Calculated properties

We ran HSE06 hybrid DFT on Rh_Ti in tetragonal strontium titanate (charge +1, spin 1, about C1 symmetry, nucleus: Sr with 12 O at 2.66 to 2.86 Å, 3.38 Å from the atom with the most spin) (remark: some of the distortion may be the host's own; the isotropic part lacks core polarization) and found that its a_iso(⁸⁷Sr) is -0.81 MHz and its ⁸⁷Sr anisotropic hyperfine coupling b (A∥ = a + 2b) is -0.25 MHz.
We ran HSE06 hybrid DFT on Hf on La's site next to Sr on La's site in hexagonal La2O3 (P-3m1) (charge +1, spin 1/2, about C1 symmetry, nucleus: Sr with 6 O at 2.41 to 2.76 Å, part of the defect, 5.46 Å from the atom with the most spin) (remark: a lower, rearranged state exists; the isotropic part lacks core polarization) and found that its a_iso(⁸⁷Sr) is 0.13 MHz and its ⁸⁷Sr anisotropic hyperfine coupling b (A∥ = a + 2b) is -0.03 MHz.